Calculated properties

Compound, Method, Remark, Result
Ba2Nb5O9(001) on top of SnTe(100), r2SCAN+rVV10, this method failed a lab check: work of separation, interface separation energy 0.890 J/m2
ZrN(100) on top of NbC(100), r2SCAN+rVV10, -, interface separation energy 3.62 J/m2; minimum atom–atom distance between film and substrate 2.24 Å; Φ(ZrN) − Φ(NbC) -1.63 eV
BiOBr(001) on top of Ge(100), r2SCAN+rVV10, -, interface separation energy 0.357 J/m2; minimum atom–atom distance between film and substrate 2.94 Å; interface dipole 0.0970 eV
TbMg(110) on top of Au(111), r2SCAN+rVV10, -, interface separation energy 3.15 J/m2; minimum atom–atom distance between film and substrate 2.66 Å; Φ(TbMg) − Φ(Au) -1.49 eV
Fm-3m TiN(100) on P-3m1 BaMg2Bi2(0001), r2SCAN+rVV10, this method failed a lab check: work of separation, interface separation energy 0.743 J/m2
Tl(0001) on KCl(001) (rock salt structure), r2SCAN+rVV10, this method failed a lab check: a work of adhesion's change between two substrates, work of interfacial separation per unit area 0.250 J/m2; work of adhesion (capped at twice the metal surface energy) 0.251 J/m2; θc 118 deg
P21/c MoO2(010) on Pnma BaCO3(001), r2SCAN+rVV10, this method failed a lab check: work of separation, interface separation energy 0.339 J/m2
R-3m Ba3Nb2O8(01-12) on R-3m RbNdSe2(0001), r2SCAN+rVV10, -, interface separation energy 0.661 J/m2; minimum atom–atom distance between film and substrate 2.66 Å; interface dipole 1.99 eV